CaMgSi₂O₆ in non-crystalline form, reaction Mg-O + H2O → Mg-OH + H-O of one molecule with one Mg-O bond, at one 2.01 Å bond picked as typical, with the attacked Mg bonded to 6 O, and the leaving O to 1 Si, 2 Mg and 1 Ca at angles of 100°, 110° and 126° to the bond; transition-state theory on r2SCAN+rVV10 (remark: not checked against measurements; a learned potential made the glass; other bonds change too; may be several orders of magnitude too high; the search is unsure in glasses with a metal; the attacked bond doesn't fully break; no tunnelling or back reaction); log10 of the rate per bond in s⁻¹ (in equilibrium with the gas at 1 bar, 25 °C): -13.8
Al₂SiO₅ in non-crystalline form, reaction Si-O + NH3 → Si-NH2 + H-O of one molecule with one Si-O bond, at one 1.57 Å bond picked for a low transition state, with the attacked Si bonded to 4 O, and the leaving O to 1 Si and 1 Al at an angle of 147° to the bond; transition-state theory on r2SCAN+rVV10 (remark: not checked against measurements; a learned potential made the glass; other bonds change too; the search is unsure in glasses with a metal; the attacked bond doesn't fully break; no tunnelling or back reaction); log10 of the rate per bond in s⁻¹ (in equilibrium with the gas at 1 bar, 400 °C): -0.6; log10 of the rate per bond in s⁻¹ (in equilibrium with the gas at 1 bar, 900 °C): 1.8
Si₂₈B₆P₄O₇₅ model of BPSG with three B and two P for every 14 Si, reaction P=O + NH3 → P(NH2)-OH of one molecule with one P=O bond, at one 1.45 Å bond picked as typical, with the attacked P bonded to O at 1.45, O at 1.56, O at 1.56 and O at 1.58 Å, and the double bond's O to 1 P; transition-state theory on r2SCAN+rVV10 (remark: not checked against measurements; the glass is a bond-switching model; other bonds change too; no tunnelling or back reaction); log10 of the rate per bond in s⁻¹ (in equilibrium with the gas at 1 bar, 400 °C): -6.1; log10 of the rate per bond in s⁻¹ (in equilibrium with the gas at 1 bar, 900 °C): -1.3
amorphous Al3O3N, reaction Al-O + H2O → Al-OH + H-O of one molecule with one Al-O bond, at one 1.72 Å bond picked as typical, with the attacked Al bonded to 3 O and 1 N, and the leaving O to 3 Al at angles of 109° and 144° to the bond; transition-state theory on r2SCAN+rVV10 (remark: not checked against measurements; a learned potential made the glass; other bonds change too; may be several orders of magnitude too high; the search is unsure in glasses with a metal; rough, as the saddle's unstable mode wasn't resolved; the attacked bond doesn't fully break; includes a lasting rearrangement of the glass; no tunnelling or back reaction); log10 of the rate per bond in s⁻¹ (in equilibrium with the gas at 1 bar, 25 °C): -20.1
amorphous Al2O3, reaction Al-O + H2O → Al-OH + H-O of one molecule with one Al-O bond, at one 1.79 Å bond picked as typical, with the attacked Al bonded to 4 O, and the leaving O to 3 Al at angles of 125° and 134° to the bond; transition-state theory on r2SCAN+rVV10 (remark: not checked against measurements; a learned potential made the glass; other bonds change too; may be several orders of magnitude too high; the search is unsure in glasses with a metal; the attacked bond doesn't fully break; no tunnelling or back reaction); log10 of the rate per bond in s⁻¹ (in equilibrium with the gas at 1 bar, 25 °C): -33.7
non-crystalline SiOₓ of composition x = 1.5 (Si₄₄O₆₆ cell), reaction Si-Si + NH3 → Si-NH2 + H-Si of one molecule with one Si-Si bond, at one 2.33 Å bond picked as typical, with the attacked Si bonded to 3 O and 1 Si, and the leaving Si to 1 O and 3 Si at angles of 104°, 108° and 114° to the bond; transition-state theory on r2SCAN+rVV10 (remark: not checked against measurements; the glass is a bond-switching model; other bonds change too; the highest of 2 saddles; no tunnelling or back reaction); log10 of the rate per bond in s⁻¹ (in equilibrium with the gas at 1 bar, 400 °C): -13.0; log10 of the rate per bond in s⁻¹ (in equilibrium with the gas at 1 bar, 900 °C): -5.2
La₂Si₂O₇ in non-crystalline form, reaction Si-O + H2O → Si-OH + H-O of one molecule with one Si-O bond, at one 1.59 Å bond picked for a low transition state, with the attacked Si bonded to 4 O, and the leaving O to 1 Si and 2 La at angles of 105° and 141° to the bond; transition-state theory on r2SCAN+rVV10 (remark: not checked against measurements; a learned potential made the glass; other bonds change too; the search is unsure in glasses with a metal; rough, as the saddle's unstable mode wasn't resolved; the attacked bond doesn't fully break; a higher saddle may lie on the way; no tunnelling or back reaction); log10 of the rate per bond in s⁻¹ (in equilibrium with the gas at 1 bar, 400 °C): 3.6; log10 of the rate per bond in s⁻¹ (in equilibrium with the gas at 1 bar, 900 °C): 4.1
Si₄O₅N₂ in non-crystalline form, reaction Si-N + NH3 → Si-NH2 + H-N of one molecule with one Si-N bond, at one 1.81 Å bond picked for a low transition state, with the attacked Si bonded to 2 O and 2 N, and the leaving N to 3 Si at angles of 86° and 150° to the bond; transition-state theory on r2SCAN+rVV10 (remark: not checked against measurements; a learned potential made the glass; other bonds change too; no tunnelling or back reaction); log10 of the rate per bond in s⁻¹ (in equilibrium with the gas at 1 bar, 400 °C): 2.9; log10 of the rate per bond in s⁻¹ (in equilibrium with the gas at 1 bar, 900 °C): 3.8
amorphous Y2Si2O7, reaction Si-O + H2O → Si-OH + H-O of one molecule with one Si-O bond, at one 1.57 Å bond picked for a low transition state, with the attacked Si bonded to 4 O, and the leaving O to 1 Si and 1 Y at an angle of 139° to the bond; transition-state theory on r2SCAN+rVV10 (remark: not checked against measurements; a learned potential made the glass; other bonds change too; the search is unsure in glasses with a metal; the highest of 2 saddles; rough, as the saddle's unstable mode wasn't resolved; the attacked bond doesn't fully break; includes a lasting rearrangement of the glass; a higher saddle may lie on the way; no tunnelling or back reaction); log10 of the rate per bond in s⁻¹ (in equilibrium with the gas at 1 bar, 400 °C): 4.2; log10 of the rate per bond in s⁻¹ (in equilibrium with the gas at 1 bar, 900 °C): 4.5
SiO₂ in non-crystalline form, reaction Si-O + NH3 → Si-NH2 + H-O of one molecule with one Si-O bond, at one 1.63 Å bond picked as typical, with the attacked Si bonded to 4 O, and the leaving O to 2 Si at an angle of 126° to the bond; transition-state theory on r2SCAN+rVV10 (remark: not checked against measurements; a learned potential made the glass; other bonds change too; may be several orders of magnitude too high; no tunnelling or back reaction); log10 of the rate per bond in s⁻¹ (in equilibrium with the gas at 1 bar, 25 °C): -24.8
ZrSiO₄ in non-crystalline form, reaction Si-O + H2O → Si-OH + H-O of one molecule with one Si-O bond, at one 1.58 Å bond picked as typical, with the attacked Si bonded to 4 O, and the leaving O to 1 Si and 1 Zr at an angle of 140° to the bond; transition-state theory on r2SCAN+rVV10 (remark: not checked against measurements; a learned potential made the glass; other bonds change too; may be several orders of magnitude too high; the search is unsure in glasses with a metal; the attacked bond doesn't fully break; no tunnelling or back reaction); log10 of the rate per bond in s⁻¹ (in equilibrium with the gas at 1 bar, 25 °C): -20.9
amorphous SiBCN with 8% H (modelled as Si28B24N54C8H10), reaction Si-N + H2O → Si-OH + H-N of one molecule with one Si-N bond, at one 1.72 Å bond picked as typical, with the attacked Si bonded to 3 N and 1 C, and the leaving N to 1 B and 2 Si at angles of 108° and 117° to the bond; transition-state theory on r2SCAN+rVV10 (remark: not checked against measurements; the glass is a bond-switching model; other bonds change too; this glass's gap and easiest reactions may be those of defects; the attacked bond doesn't fully break; no tunnelling or back reaction); log10 of the rate per bond in s⁻¹ (in equilibrium with the gas at 1 bar, 400 °C): -19.6; log10 of the rate per bond in s⁻¹ (in equilibrium with the gas at 1 bar, 900 °C): -9.4
phosphosilicate glass with one P to eight Si (modelled as Si32P4O74), reaction Si-O + H2O → Si-OH + H-O of one molecule with one Si-O bond, at one 1.62 Å bond picked as typical, with the attacked Si bonded to 4 O, and the leaving O to 2 Si at an angle of 137° to the bond; transition-state theory on r2SCAN+rVV10 (remark: not checked against measurements; the glass is a bond-switching model; may be several orders of magnitude too high; includes a lasting rearrangement of the glass; no tunnelling or back reaction); log10 of the rate per bond in s⁻¹ (in equilibrium with the gas at 1 bar, 25 °C): -17.7
a-Si:H (10% H, H₁₂Si₁₀₈ cell), reaction Si-H + H2O → Si-OH + H2 of one molecule with one Si-H bond, at one 1.5 Å bond picked for a low product, with the attacked Si bonded to 1 H and 3 Si, and the leaving H to 1 Si; transition-state theory on r2SCAN+rVV10 (remark: not checked against measurements; a learned potential made the glass; some cells of the glass have a lower form; may be several orders of magnitude too high; no tunnelling or back reaction); log10 of the rate per bond in s⁻¹ (in equilibrium with the gas at 1 bar, 25 °C): -14.0
MgSiO₃ in non-crystalline form, reaction Si-O + HF → Si-F + H-O of one molecule with one Si-O bond, at one 1.62 Å bond picked as typical, with the attacked Si bonded to 4 O, and the leaving O to 1 Si and 2 Mg at angles of 98° and 130° to the bond; transition-state theory on r2SCAN+rVV10 (remark: not checked against measurements; a learned potential made the glass; other bonds change too; the search is unsure in glasses with a metal; the highest of 2 saddles; rough, as the saddle's unstable mode wasn't resolved; no tunnelling or back reaction); log10 of the rate per bond in s⁻¹ (in equilibrium with the gas at 1 bar, 400 °C): -7.0; log10 of the rate per bond in s⁻¹ (in equilibrium with the gas at 1 bar, 900 °C): -1.3
In₂O₃ in non-crystalline form, reaction In-O + H2O → In-OH + H-O of one molecule with one In-O bond, at one 2.07 Å bond picked for a low transition state and for a low product, with the attacked In bonded to 5 O, and the leaving O to 3 In at angles of 90° and 143° to the bond; transition-state theory on r2SCAN+rVV10 (remark: not checked against measurements; a learned potential made the glass; other bonds change too; the search is unsure in glasses with a metal; rough, as the saddle's unstable mode wasn't resolved; the attacked bond doesn't fully break; a higher saddle may lie on the way; no tunnelling or back reaction); log10 of the rate per bond in s⁻¹ (in equilibrium with the gas at 1 bar, 400 °C): 1.9; log10 of the rate per bond in s⁻¹ (in equilibrium with the gas at 1 bar, 900 °C): 2.8
Si₂N₂O in non-crystalline form, reaction Si-O + NH3 → Si-NH2 + H-O of one molecule with one Si-O bond, at one 1.61 Å bond picked as typical, with the attacked Si bonded to 3 O and 1 N, and the leaving O to 2 Si at an angle of 122° to the bond; transition-state theory on r2SCAN+rVV10 (remark: not checked against measurements; a learned potential made the glass; other bonds change too; may be several orders of magnitude too high; the attacked bond doesn't fully break; no tunnelling or back reaction); log10 of the rate per bond in s⁻¹ (in equilibrium with the gas at 1 bar, 25 °C): -45.8
amorphous SiCN:H with a hydrogen content of 21 at.% (simulation cell Si₄₆N₃₂C₂₆H₂₈), reaction Si-N + H2O → Si-OH + H-N of one molecule with one Si-N bond, at one 1.79 Å bond picked as typical, with the attacked Si bonded to 4 N, and the leaving N to 3 Si at angles of 115° and 124° to the bond; transition-state theory on r2SCAN+rVV10 (remark: not checked against measurements; the glass is a bond-switching model; other bonds change too; this glass's gap and easiest reactions may be those of defects; no tunnelling or back reaction); log10 of the rate per bond in s⁻¹ (in equilibrium with the gas at 1 bar, 400 °C): -9.0; log10 of the rate per bond in s⁻¹ (in equilibrium with the gas at 1 bar, 900 °C): -3.1
Ta₂O₅ in non-crystalline form, reaction Ta-O + H2O → Ta-OH + H-O of one molecule with one Ta-O bond, at one 2.06 Å bond picked for a low transition state, with the attacked Ta bonded to 5 O, and the leaving O to 2 Ta at an angle of 139° to the bond; transition-state theory on r2SCAN+rVV10 (remark: not checked against measurements; a learned potential made the glass; other bonds change too; the search is unsure in glasses with a metal; the attacked bond doesn't fully break; no tunnelling or back reaction); log10 of the rate per bond in s⁻¹ (in equilibrium with the gas at 1 bar, 400 °C): 8.1; log10 of the rate per bond in s⁻¹ (in equilibrium with the gas at 1 bar, 900 °C): 6.8
amorphous hydrogenated silicon carbide (a-SiC:H) containing 42 at.% hydrogen (Si₄₀C₄₄H₆₀ model), reaction Si-Si + H2 → Si-H + H-Si of one molecule with one Si-Si bond, at one 2.41 Å bond picked as typical, with the attacked Si bonded to 3 C and 1 Si, and the leaving Si to 3 C and 1 Si at angles of 100°, 104° and 118° to the bond; transition-state theory on r2SCAN+rVV10 (remark: not checked against measurements; the glass is a bond-switching model; other bonds change too; may be several orders of magnitude too high; the highest of 4 saddles; the search may have missed a lower form; no tunnelling or back reaction); log10 of the rate per bond in s⁻¹ (in equilibrium with the gas at 1 bar, 25 °C): -62.1
amorphous MgAl2O4, reaction Mg-O + H2O → Mg-OH + H-O of one molecule with one Mg-O bond, at one 2.14 Å bond picked for a low product, with the attacked Mg bonded to 5 O, and the leaving O to 2 Al and 2 Mg at angles of 106°, 116° and 130° to the bond; transition-state theory on r2SCAN+rVV10 (remark: not checked against measurements; a learned potential made the glass; other bonds change too; the search is unsure in glasses with a metal; includes a lasting rearrangement of the glass; no tunnelling or back reaction); log10 of the rate per bond in s⁻¹ (in equilibrium with the gas at 1 bar, 400 °C): 3.3; log10 of the rate per bond in s⁻¹ (in equilibrium with the gas at 1 bar, 900 °C): 3.7
ZrO₂ in non-crystalline form, reaction Zr-O + H2 → Zr-H + H-O of one molecule with one Zr-O bond, at one 2.16 Å bond picked for a low product, with the attacked Zr bonded to 6 O, and the leaving O to 3 Zr at angles of 101° and 102° to the bond; transition-state theory on r2SCAN+rVV10 (remark: not checked against measurements; a learned potential made the glass; other bonds change too; the search is unsure in glasses with a metal; the attacked bond doesn't fully break; includes a lasting rearrangement of the glass; no tunnelling or back reaction); log10 of the rate per bond in s⁻¹ (in equilibrium with the gas at 1 bar, 400 °C): -3.5; log10 of the rate per bond in s⁻¹ (in equilibrium with the gas at 1 bar, 900 °C): 0.6
InGaZnO₄ in non-crystalline form, reaction Ga-O + H2 → Ga-H + H-O of one molecule with one Ga-O bond, at one 1.89 Å bond picked for a low transition state, with the attacked Ga bonded to 5 O, and the leaving O to 2 Ga and 1 Zn at angles of 96° and 149° to the bond; transition-state theory on r2SCAN+rVV10 (remark: not checked against measurements; a learned potential made the glass; other bonds change too; the search is unsure in glasses with a metal; reducing the cations instead may be far more favourable; the attacked bond doesn't fully break; no tunnelling or back reaction); log10 of the rate per bond in s⁻¹ (in equilibrium with the gas at 1 bar, 400 °C): -1.4; log10 of the rate per bond in s⁻¹ (in equilibrium with the gas at 1 bar, 900 °C): 2.0
HfAl₂O₅ in non-crystalline form, reaction Al-O + NH3 → Al-NH2 + H-O of one molecule with one Al-O bond, at one 1.82 Å bond picked as typical, with the attacked Al bonded to 5 O, and the leaving O to 3 Al at angles of 98° and 132° to the bond; transition-state theory on r2SCAN+rVV10 (remark: not checked against measurements; a learned potential made the glass; other bonds change too; the search is unsure in glasses with a metal; the attacked bond doesn't fully break; no tunnelling or back reaction); log10 of the rate per bond in s⁻¹ (in equilibrium with the gas at 1 bar, 400 °C): -17.8; log10 of the rate per bond in s⁻¹ (in equilibrium with the gas at 1 bar, 900 °C): -8.5